{"formula": "Fe₅CoNi₄", "sg": "P2/m", "xc": "MACE-MPA-0 (machine-learned potential)", "bulk modulus [GPa]": 168}
{"formula": "Rb2SnBr3Cl3", "sg": "Fmm2", "case": "neutral Sn vacancy, 36-atom cell, from the pure elements", "xc": "DFT-PBE", "formation energy [eV]": 4.96}
{"formula": "Li₂NbBiO₆", "sg": "R3̄", "case": "(112̄0) slab, film thickness 10.4 Å", "xc": "DFT-PBEsol", "mean distance to the nearest neighbour [Å]": 1.949, "distance between the film's outermost nuclei [Å]": 9.725, "shortest distance between two atoms [Å]": 1.770}
{"formula": "ordered Mg₀.₄Zn₀.₆O", "sg": "R3m", "case": "N replacing O (N_O) (site 4 of 5), 1/15 substitution", "xc": "DFT-PBE", "substitution energy [eV]": 4.81}
{"formula": "SrPd₂Ge₂", "sg": "I4/mmm", "case": "(100) slab, film thickness 6.5 Å", "xc": "PET-OMAD-S (machine-learned potential)", "surface energy [J/m2]": 0.92}
{"formula": "AgAl", "sg": "R-3m", "case": "(11-20) surface, 4.4 Å film", "xc": "r2SCAN+SOC", "remark": "doubtful: it includes the strain energy of another functional's geometry", "surface energy [J/m2]": 1.12}
{"formula": "ZrO₂", "sg": "P4₂/nmc", "case": "(100) slab, film thickness 3.6 Å", "xc": "DFT-PBE", "surface energy [J/m2]": 0.76, "experiment": "ZrO2 (tetragonal, P42/nmc): mean surface energy = 0.9 J/m² (powder, nanostructure, surface enthalpy, nanocrystalline, area from XRD crystallite size, oxide melt solution calorimetry)"}
{"formula": "NiZrP₂", "sg": "P4/nmm", "case": "(100) slab, film thickness 3.6 Å", "xc": "DFT-PBE", "density of states within about 0.2 eV of the Fermi level [states/eV per atom]": 0.498}
{"formula": "Mo₄SSeTe₆", "sg": "Pm", "xc": "PBE+D3(BJ)", "formation energy [eV/atom]": -0.34}
{"formula": "ordered Cd₀.₇₅Hg₀.₂₅Te", "sg": "Cm", "case": "(010) slab, film thickness 11.5 Å", "xc": "DFT-PBEsol", "computed band gap [eV]": 1.16, "experiment": "Cd0.75Hg0.25Te (alloy, F-43m): optical gap = 1.03 eV (film, electrodeposited, annealed at 300 C, optical absorption)"}
{"formula": "Mo₄S₆SeTe", "sg": "P3m1", "case": "P replacing S (P_S) (site 5 of 6), 1/18 substitution", "xc": "PBE+D3(BJ)", "remark": "doubtful", "net spin moment of the cell [μB]": 0.167, "largest spin moment on one atom [μB]": 0.022}
{"formula": "Fe₄Ni₃PdB₈", "sg": "Cm", "xc": "DFT (r2SCAN)", "formation energy [eV/atom]": -0.15}